With PBEsol, we obtain for a neutral Hg vacancy in CdHgTe2 (space group R3m) (28-atom cell, from the pure elements) a defect formation energy of 1.79 eV.